r2SCAN-D4//ωB97X-D3(BJ) gives the gas-phase ion-pair formation e⁻ + Hacac → CH3C(CH)OH⁻ + CH3CO⁺ + e⁻ (parent molecule: acetylacetone (enol)) (remark: not checked against measurements) a thermodynamic threshold energy at 0 K of 10.70 eV.

CCSD(T)//ωB97X-D3(BJ) predicts that the SiH(CF3) + H⁻ channel of DEA to gaseous SiH2(CF3) (remark: not checked against measurements) has a thermodynamic threshold energy at 0 K of 2.09 eV.

ωB97M-V//ωB97X-D3(BJ) predicts that the gas-phase dissociative ionization e⁻ + Hf(MeCp)2(OMe) → Hf(MeCp)2 + OCH3⁺ (rearranged) + 2 e⁻ (remark: not checked against measurements; a ground state's spin is unsure) has a thermodynamic threshold energy at 0 K of 12.30 eV.

r2SCAN-D4//ωB97X-D3(BJ) gives the gas-phase dissociative electron attachment e⁻ + AlMe2Ph → AlMePh + CH3⁻ (remark: not checked against measurements) a thermodynamic threshold energy at 0 K of 3.43 eV.

CCSD(T)//ωB97X-D3(BJ) predicts that the gas-phase dissociative ionization e⁻ + GeMe2F2 → GeMeF2 + CH3⁺ + 2 e⁻ (remark: not checked against measurements) has a thermodynamic threshold energy at 0 K of 13.39 eV.

PBE0-D3(BJ)//ωB97X-D3(BJ) gives the gas-phase ion-pair formation e⁻ + GaMe2(NCO) → GaMe(NCO)⁺ + CH3⁻ + e⁻ (remark: not checked against measurements) a thermodynamic threshold energy at 0 K of 10.12 eV.

CCSD(T)//ωB97X-D3(BJ) gives the CF3 + O⁻ channel of DEA to gaseous CF3O (parent molecule: trifluoromethoxy radical) (remark: not checked against measurements) a thermodynamic threshold energy at 0 K of 2.76 eV.

PBE0-D3(BJ)//ωB97X-D3(BJ) gives the gas-phase dissociative ionization e⁻ + Si(CH2Ph)Cl3 → SiCl3⁺ + CH2Ph + 2 e⁻ (remark: not checked against measurements) a thermodynamic threshold energy at 0 K of 11.26 eV.

PBE0-D3(BJ)//ωB97X-D3(BJ) gives the gas-phase dissociative ionization e⁻ + PCl2(NEt2) → PCl(NEt2) + Cl⁺ + 2 e⁻ (remark: not checked against measurements) a thermodynamic threshold energy at 0 K of 16.45 eV.

ωB97M-V//ωB97X-D3(BJ) gives the gas-phase dissociative ionization e⁻ + Zr(MeCp)Me(OMe) → Zr(MeCp)(OMe) + CH3⁺ + 2 e⁻ (remark: not checked against measurements) a thermodynamic threshold energy at 0 K of 12.83 eV.

CCSD(T)//ωB97X-D3(BJ) predicts that the gas-phase dissociative ionization e⁻ + CuCl(SMe2) → CuCl + Me2S⁺ + 2 e⁻ (remark: not checked against measurements) has a thermodynamic threshold energy at 0 K of 10.58 eV.

r2SCAN-D4//ωB97X-D3(BJ) predicts that the gas-phase dissociative ionization e⁻ + Fe(dmbd)(CO)2 → Fe(dmbd)(CO)⁺ + CO + 2 e⁻ (dmbd: 2,3-dimethylbutadiene) (remark: not checked against measurements; a ground state's spin is unsure) has a thermodynamic threshold energy at 0 K of 8.23 eV.

ωB97M-V//ωB97X-D3(BJ) predicts that the gas-phase electron-impact dissociative ionization e + ReO2F2 → ReOF2⁺ + O + 2e (remark: not checked against measurements; a ground state's spin is unsure) has a thermodynamic threshold energy at 0 K of 15.15 eV.

r2SCAN-D4//ωB97X-D3(BJ) gives electron ionization of gaseous GeH3(NCO) with neutral loss of GeH3 to leave NCO⁺ and 2 free electrons (remark: not checked against measurements) a thermodynamic threshold energy at 0 K of 15.72 eV.

PBE0-D3(BJ)//ωB97X-D3(BJ) predicts that the gas-phase dissociative ionization e⁻ + GeCl2(NMe2) → GeCl(NMe2) + Cl⁺ + 2 e⁻ (remark: not checked against measurements) has a thermodynamic threshold energy at 0 K of 15.07 eV.

PBE0-D3(BJ)//ωB97X-D3(BJ) predicts that the gas-phase electron-impact dissociative ionization e + HfCl4 → HfCl3⁺ + Cl + 2e (remark: not checked against measurements) has a thermodynamic threshold energy at 0 K of 12.93 eV.

CCSD(T)//ωB97X-D3(BJ) gives the reaction GeH3(g) + e⁻ → GeH2⁺(g, loosely bound complex) + H(g) + 2e⁻ (remark: not checked against measurements) a thermodynamic threshold energy at 0 K of 11.33 eV.

B2GP-PLYP-D3(BJ)//ωB97X-D3(BJ) predicts that the gas-phase dissociative electron attachment e⁻ + dmbd → CH3C(CH2)CCH2⁻ + CH3 (parent molecule: 2,3-dimethyl-1,3-butadiene) (remark: not checked against measurements) has a thermodynamic threshold energy at 0 K of 3.04 eV.

r2SCAN-D4//ωB97X-D3(BJ) predicts that the gas-phase dissociative electron attachment e⁻ + tBuOH → CH3C(CH2)(CH3)OH⁻ + H (parent molecule: tert-butanol) (remark: not checked against measurements) has a thermodynamic threshold energy at 0 K of 3.66 eV.

CCSD(T)//ωB97X-D3(BJ) gives the gas-phase dissociative ionization e⁻ + AlMe2Et → AlMeEt⁺ + CH3 + 2 e⁻ (remark: not checked against measurements) a thermodynamic threshold energy at 0 K of 9.64 eV.

r2SCAN-D4//ωB97X-D3(BJ) predicts that the gas-phase ion-pair formation e⁻ + AlMe(NH2)2 → AlMe(NH2)⁺ + NH2⁻ + e⁻ (remark: not checked against measurements) has a thermodynamic threshold energy at 0 K of 10.34 eV.

r2SCAN-D4//ωB97X-D3(BJ) predicts that the OH⁻ + TiCl2 fragmentation channel in DEA to gaseous TiCl2(OH) (remark: not checked against measurements) has a thermodynamic threshold energy at 0 K of 3.42 eV.

ωB97M-V//ωB97X-D3(BJ) gives the gas-phase ion-pair formation e⁻ + Ga(Me-amd) → Ga⁺ + Me-amd⁻ + e⁻ (Me-amd: N,N'-dimethylacetamidinato) (remark: not checked against measurements) a thermodynamic threshold energy at 0 K of 7.84 eV.

B2GP-PLYP-D3(BJ)//ωB97X-D3(BJ) predicts that the gas-phase dissociative ionization e⁻ + VH3 → VH2 + H⁺ + 2 e⁻ (remark: not checked against measurements) has a thermodynamic threshold energy at 0 K of 15.70 eV.

r2SCAN-D4//ωB97X-D3(BJ) predicts that the gas-phase ion-pair formation e⁻ + CH2OMe → CH3OCH⁺ + H⁻ + e⁻ (parent molecule: methoxymethyl radical) (remark: not checked against measurements) has a thermodynamic threshold energy at 0 K of 11.00 eV.

B2GP-PLYP-D3(BJ)//ωB97X-D3(BJ) gives dissociative electron capture by gaseous SnH(NH2)3 to give Sn(NH2)3⁻ and atomic hydrogen (remark: not checked against measurements) a thermodynamic threshold energy at 0 K of 0.88 eV.

PBE0-D3(BJ)//ωB97X-D3(BJ) predicts that the gas-phase ion-pair formation e⁻ + SiH3(OPh) → SiH2(OPh)⁺ + H⁻ + e⁻ (remark: not checked against measurements) has a thermodynamic threshold energy at 0 K of 10.25 eV.

B2GP-PLYP-D3(BJ)//ωB97X-D3(BJ) gives the TaBr + Br⁻ channel of DEA to gaseous TaBr2 (remark: not checked against measurements; includes a large, rough spin-orbit shift; a ground state's spin is unsure; spin-contaminated) a thermodynamic threshold energy at 0 K of 1.32 eV.

r2SCAN-D4//ωB97X-D3(BJ) gives the gas-phase dissociative ionization e⁻ + TiCl4(OMe2) → TiCl3(OMe2) + Cl⁺ + 2 e⁻ (remark: not checked against measurements) a thermodynamic threshold energy at 0 K of 16.52 eV.

ωB97M-V//ωB97X-D3(BJ) predicts that the gas-phase dissociative electron attachment e⁻ + Zr(NMe2)2 → Zr(NMe2) + NMe2⁻ (remark: not checked against measurements; a ground state's spin is unsure; spin-contaminated) has a thermodynamic threshold energy at 0 K of 3.29 eV.

PBE0-D3(BJ)//ωB97X-D3(BJ) gives dissociative electron capture by gaseous MoOCl to give MoCl⁻ and atomic oxygen (remark: not checked against measurements; a ground state's spin is unsure) a thermodynamic threshold energy at 0 K of 4.82 eV.

B2GP-PLYP-D3(BJ)//ωB97X-D3(BJ) gives the gas-phase dissociative electron attachment e⁻ + Nb(NtBu)(OH)2 → Nb(OH)2⁻ + NtBu (remark: not checked against measurements; spin-contaminated) a thermodynamic threshold energy at 0 K of 5.10 eV.